DFT results

With BEEF-vdW, we obtain for CoGaF6 [R-3] (remark: doubtful: the average over energy may be far from the value at the Fermi level itself, and can even change the other way) a density of states within about 0.2 eV of the Fermi level of 0.656 states/eV per atom.

Calculations on CoRuGe2Si2 [R-3m] with MVS yield a density of states within about 0.2 eV of the Fermi level of 0.295 states/eV per atom.